First-principles data

model SiOCH: methylated a-SiO2, 2.8 Si-CH3 nm⁻², 1.4 OH nm⁻², reaction O-[C4H12NSi]* + HfCl4 → O-HfCl3* + [C4H12NSi]Cl at a full inhibitor layer of bis(dimethylamino)dimethylsilane (bound by SiMe2(NMe2)2 + H* → SiC4H12N* + C2H7N; 0.7 per nm²), 1.45 nm² surface unit cell, gas-phase pressure of 10 Pa by transition-state theory on optB88-vdW//r2SCAN+rVV10 (remark: not checked against measurements; one patch of a glass that a learned potential made; the slab may have a lower form; with estimated vibrations) => log10 of the rate constant of the reaction from the adsorbed state in s⁻¹ (250 °C) -4.6
β-Si3N4(0001) with 6.0 OH/nm² and 6.0 NH/nm², reaction O-[C3H9Si]* + MoO2Cl2 → O-MoOCl2(O[C3H9Si])* at a full inhibitor layer of (dimethylamino)trimethylsilane (bound by SiMe3(NMe2) + H* → SiC3H9* + C2H7N; 2.0 per nm²), 1.50 nm² surface unit cell, gas-phase pressure of 10 Pa by transition-state theory on rev-vdW-DF2//r2SCAN+rVV10 (remark: not checked against measurements; the slab has a lower form; with estimated vibrations) => log10 of the rate constant of the reaction from the adsorbed state in s⁻¹ (400 °C) -4.7
clean Ru(0001) surface, reaction HfCp(NMe2)3 → Hf(C5H5)(NMe2)2* + NMe2* (HfCp(NMe2)3 = (cyclopentadienyl)tris(dimethylamido)hafnium), 1.01 nm² surface unit cell, gas-phase pressure of 10 Pa by transition-state theory on optB88-vdW//r2SCAN+rVV10 (remark: r2SCAN+rVV10 missed its lab check on sticking probabilities; crowded by its periodic images; with estimated vibrations) => log10 of the rate constant of the reaction from the adsorbed state in s⁻¹ (250 °C) 4.6
a-HfO2 with an OH site density of 6.7 sites/nm², reaction [C2H3O2]* + HfCp2Me2 → Me* + [C2H3O2]Hf(C5H5)2Me* (HfCp2Me2 = bis(cyclopentadienyl)dimethylhafnium) at a full inhibitor layer of acetic acid (bound by AcOH + OH* → C2H3O2* + H2O; 6.7 per nm²), less one molecule per cell,, 1.19 nm² surface unit cell, gas-phase pressure of 10 Pa by transition-state theory on optB88-vdW//r2SCAN+rVV10 (remark: not checked against measurements; an unconfirmed saddle; one patch of a glass that a learned potential made; with estimated vibrations) => log10 of the rate constant of the reaction from the adsorbed state in s⁻¹ (250 °C) -3.1